DFT results

According to HISS, the Mg-P pair (Mg<sub>Si</sub>–P<sub>C</sub>) in 4H-silicon carbide (P6<sub>3</sub>mc) (on the quasi-cubic site of C and the quasi-cubic site of Si, net spin 2 μB at charge +1 and 1 μB at charge 0) (remark: the spin is unsure; from an extrapolated curve; such barriers missed their lab check, and real ones can be far lower) has a classical capture barrier from the configuration-coordinate curves (hole capture at charge 0) of 0.04 eV. At the r2SCAN level, the Fe-N pair (Fe<sub>Ga</sub>–N<sub>i</sub>) in wurtzite gallium(III) nitride (P6<sub>3</sub>mc) (net spin 4 μB at charge +2 and 3 μB at charge +1) (remark: the spin is unsure; may be a broken-symmetry spin state; one charge would lose its carrier to a band; from an extrapolated curve; such barriers missed their lab check, and real ones can be far lower) shows a classical capture barrier from the configuration-coordinate curves (electron capture at charge +2) of 0.71 eV, a Marcus capture barrier (electron capture at charge +2) of 1.26 eV and a Marcus capture barrier (hole capture at charge +1) of 0.32 eV. According to HISS, a Nb dopant on a Mg site (Nb<sub>Mg</sub>) in MgO (magnesia) (Fm-3m) (net spin 1 μB at charge +2 and 2 μB at charge +1) (remark: the carrier changes its orbital on the way; from an extrapolated curve; such barriers missed their lab check, and real ones can be far lower) has a classical capture barrier from the configuration-coordinate curves (electron capture at charge +2) of 1.01 eV and a classical capture barrier from the configuration-coordinate curves (hole capture at charge +1) of 1.44 eV. At the r2SCAN level, a vacancy on the Sc sublattice (V<sub>Sc</sub>) in cubic scandia (Ia-3) (on the Sc site with 6 O neighbours at a mean 2.12 Å, net spin 0 μB at charge +1 and 1 μB at charge 0) (remark: the spin is unsure; may be a broken-symmetry spin state; from an extrapolated curve; such barriers missed their lab check, and real ones can be far lower) shows a classical capture barrier from the configuration-coordinate curves (hole capture at charge 0) of 0.05 eV and a Marcus capture barrier (hole capture at charge 0) of 0.08 eV.